Computed values

With r2SCAN meta-GGA, we obtain for TiTaCo5Pt (Pmm2) an a of 3.606 Å, a unit-cell parameter b of 3.658 Å and a unit cell dimension c of 7.311 Å. With LDA (VWN), we obtain for MnAu$_4$Ag (P4/mmm) (remark: not the ground state) an average DOS within approximately ±0.2 eV of the Fermi level of 0.406 states/eV per atom, a spin polarization near the Fermi level of -23.51 % and a maximum spin magnetic moment on a single atom of 3.908 μ_B. Calculations on the neutral Si vacancy (site 3 of 5) in Si$_4$C (Imm2) (supercell size: 30 atoms) with r2SCAN meta-GGA yield a mean outward NN displacement Δr around the defect of -0.249 Å and a greatest distance moved by any host atom of 0.443 Å. With HISS, we obtain for the (100) surface of BaSrCdPBi (Cmc21) (9.2 Å film) (remark: doubtful: it includes the strain energy of another functional's geometry) a surface energy of 0.7 J/m2. Calculations on substitutional B on the C site (site 2 of 4) in NaC$_4$N$_3$ (NaTCM) (P$\bar{1}$) (B doping level: 12.5%) with HSE06 hybrid DFT (remark: doubtful: the moment doesn't fit the electron count, so bands are partly filled on this k-mesh) yield a computed maximum bandgap in the neighbourhood of the Fermi energy of 2.570 eV, a computed HOMO-LUMO gap of 0.000 eV, a total magnetization of the cell of 0.641 μ_B and a maximum spin magnetic moment on a single atom of 0.192 μ_B. With N12, we obtain for a nanosheet of MgSc$_2$Br$_6$ (C2/m) (3 ML) an average DOS within approximately ±0.2 eV of the Fermi level of 0.682 states/eV per atom. With HSE06 hybrid DFT, we obtain for WMo$_2$VSe$_8$ (Pmm2) an average DOS within approximately ±0.4 eV of the Fermi level of 0.248 states/eV per atom. With AM05, we obtain for BaZn$_2$ (Imma) (remark: doubtful: it includes the strain energy of another functional's geometry) a formation enthalpy of -0.1 eV atom⁻¹. Calculations on Nb2AsP (C2) with HSE06 hybrid DFT (remark: doubtful: the k-points may have missed a band edge, or a crossing of bands) yield a computed maximum bandgap in the neighbourhood of the Fermi energy of 0.291 eV and a computed HOMO-LUMO gap of 0.291 eV. With DFT (PBEsol), we obtain for Cd substituting for Mg (13-fold site) in Mg2Si (Pnma) (1 in 32) an average DOS within approximately ±0.4 eV of the Fermi level of 0.240 states/eV per atom. With MS0, we obtain for Sb$_4$Sc$_3$BiSe$_6$Te$_6$ (Pm) (remark: doubtful: it includes the strain energy of another functional's geometry) a formation enthalpy of -0.7 eV atom⁻¹. Calculations on the neutral P vacancy in LaCo$_2$SiP (I4mm) (25-atom supercell, referenced to the pure elements) with r2SCAN meta-GGA yield an E$_{form}$ of 4.4 eV. With DFT-LDA, we obtain for the (100) surface of La3Si2C2 (I4/mmm) (9.5 Å film) (remark: doubtful: it includes the strain energy of another functional's geometry) a surface energy of 1.3 J/m2. Calculations on C15 PrNi$_2$ with DFT (PBEsol) yield a maximum spin magnetic moment on a single atom of 1.844 μ_B. Calculations on substitutional Ir on the Pt site (next to 6 Al, 2 Ni and 4 Pt) in Pt$_3$NiAl$_2$ (C2/m) (1/18 substitution) with MACE-MPA-0 (machine-learned potential) yield a substitutional energy of 0.5 eV. With DFT (PBEsol), we obtain for TiIrRh (P2/c) a computed E$_{gap}$ of 0.0 eV.